DFT-LDA run on SbSeI in Pnma, ε_biax = +0.75% in the (001) plane finished: energy relative to the unstrained cell = 0.433 meV/atom, mean in-plane stress, positive in tension = 0.343 GPa
PET-OMat-S+D3(BJ) (machine-learned potential) run on SO3 in P21/c, +2.25% shear strain between [001] and [010] finished: energy relative to the unstrained cell = 0.246 meV/atom, shear stress = 0.197 GPa
SevenNet-l3i5 (machine-learned potential) run on TaV7 in I4/mmm, under +1.5% shear between [001] and [100] finished: energy relative to the unstrained cell = 0.393 meV/atom, shear stress = 0.597 GPa
GFN1-xTB (tight binding) run on anatase (TiO2), ε_biax = -3% in the (001) plane finished: energy relative to the unstrained cell = 12.71 meV/atom, mean in-plane stress, positive in tension = -6.573 GPa
r2SCAN+D4 run on Fr2AsOF5 in I4mm, under uniaxial strain of -0.8% in the [110] direction finished: energy relative to the unstrained cell = 0.072 meV/atom, uniaxial stress, positive in tension = -0.132 GPa
MACE-MPA-0 (machine-learned potential) run on Ti3Pt3Ge2Si in Imm2, ε_biax = -1.6% in the (001) plane finished: energy relative to the unstrained cell = 5.684 meV/atom, mean in-plane stress, positive in tension = -3.217 GPa
SevenNet-0 (machine-learned potential) run on InCuFe2S4 in I-42m, ε_biax = +1.5% in the (001) plane finished: energy relative to the unstrained cell = 1.516 meV/atom, mean in-plane stress, positive in tension = 0.779 GPa
PET-MAD-S 1.6 (machine-learned potential) run on Ni3Ga in I4/mmm, under uniaxial strain of -1.5% in the [110] direction finished: energy relative to the unstrained cell = 1.565 meV/atom, uniaxial stress, positive in tension = -2.948 GPa
PET-OMAD-S (machine-learned potential) run on BaZrN2 in P4/nmm, under uniaxial strain of +3% in the [001] direction finished: energy relative to the unstrained cell = 3.551 meV/atom, uniaxial stress, positive in tension = 2.143 GPa
PET-OMat-S (machine-learned potential) run on Fe2GaC in P-6m2, ε_biax = -3% in the (10-10) plane finished: energy relative to the unstrained cell = 17.67 meV/atom, mean in-plane stress, positive in tension = -9.194 GPa
GGA-PBEsol run on Au2CuAgIn4Te8 in Amm2, +2% biaxial strain in the (001) plane finished: energy relative to the unstrained cell = 3.105 meV/atom, mean in-plane stress, positive in tension = 0.832 GPa
r²SCAN run on Na2CrO4 in R-3, ε_biax = +1% in the (0001) plane finished: energy relative to the unstrained cell = 0.657 meV/atom, mean in-plane stress, positive in tension = 0.738 GPa